Computed values

TmRhTe (space group F4̄3m), element: Te by r²SCAN+rVV10, harmonic -> root-mean-square displacement of Te along one axis at 298 K by r2SCAN with dispersion forces 0.069 Å
SnGeTe₂ (space group R3m) by r²SCAN+rVV10 -> lattice thermal conductivity along a at 300 K by the Boltzmann equation in r2SCAN 1.72 W/(m K), lattice thermal conductivity along b at 300 K by the Boltzmann equation in r2SCAN 1.72 W/(m K), lattice thermal conductivity along c at 300 K by the Boltzmann equation in r2SCAN 1.25 W/(m K), free path beyond which half of the heat is carried at 300 K by the Boltzmann equation in r2SCAN 11.0 nm, mean lattice thermal conductivity with one isotope of each element at 300 K by the Boltzmann equation in r2SCAN 1.58 W/(m K), share of the heat-carrying phonons' scattering that is by four-phonon collisions at 300 K by the Boltzmann equation in r2SCAN 14.0 %
Ta₃NbTc₄ (space group Im3̄m), spin-orbit: if heavy by the Boltzmann equation for a metal (r²SCAN, scaled by Ziman's formula, with PBEsol's spin-orbit correction) -> phonon-limited resistivity at 77 K by Ziman's formula in r2SCAN, with any correction for spin-orbit coupling 0.48 μΩ cm
Cu2MgTe2 (space group Fdd2) by DFT (r2SCAN) -> density 5.83 g/cm³, energy above competing phases 135 meV/atom, cohesive energy 3.14 eV/atom
CuBe₄O₄F (space group P3m1) by r²SCAN+U -> bulk modulus 188 GPa
Sr2C3 (space group I-43d) by DFT (r2SCAN) -> shear modulus 33 GPa, Young's modulus 84 GPa
LaPa₇O₁₉ (space group R3m) by DFT (r2SCAN) -> net magnetic moment 0.00 μB/atom
RaSiO₃ (space group P1̄) by Slack's formula on r²SCAN's elastic constants -> lattice thermal conductivity at 300 K by Slack's formula 0.5 W/(m K)